Computed values

SnSi3Ge4 [P-43m] was studied in r2SCAN+rVV10, where its atomic volume equals 22.9 Å3/atom.
Within MACE-MPA-0+D3(BJ) (machine-learned potential), brucite (MgH2O2) (under +6.75% shear between [0001] and [1-100]) is found to have a lowest Γ-point phonon frequency excluding acoustic modes (imaginary reported as negative) of 275.7 1/cm.
GeSi4C5 [Imm2] was studied in PET-MAD-S 1.6 (machine-learned potential), where its θD from elastic constants equals 995.6 K.
GaAlSb2 (gallium aluminum antimonide) [P3m1] was studied in PET-MAD-S 1.6 (machine-learned potential), where its Voigt–Reuss–Hill shear modulus equals 29.42 GPa, its aggregate Young's modulus Y (VRH) equals 73.89 GPa, its elastic tensor component C11 equals 93.20 GPa, its elastic tensor component C12 equals 34.50 GPa, its elastic tensor component C13 equals 22.41 GPa and its elastic tensor component C33 equals 109.0 GPa.
Au3CuSn4 [P2/m] was studied in DFT (PBEsol), where its atomic volume equals 21.5 Å3/atom.
Within DFT (PBE), In5P4As [I-4] (remark: doubtful: the gap is so narrow that the bands may be inverted) is found to have a directionally averaged hole effective mass (harmonic mean) of 0.063 m₀.
Sn2Ge3Si3 [Cm] was studied in DFT (PBE), where its computed smallest direct gap equals 0.214 eV.
Within PBE+U, Cu2NiMn3O8 [R-3m] is found to have a largest atomic spin magnetic moment of 3.610 μ_B.